Calculated properties

Formula & Symmetry & Functional & Remark & Energy relative to the composition-weighted average of La$_2$PtCu$_3$ and La$_2$PtAg$_3$ in their Pmm2 forms [meV atom⁻¹] \\
\hline
La$_4$Pt$_2$Cu$_5$Ag & Fmm2 & rev-vdW-DF2 & doubtful: it includes the strain energy of another functional's geometry & 2.065 \\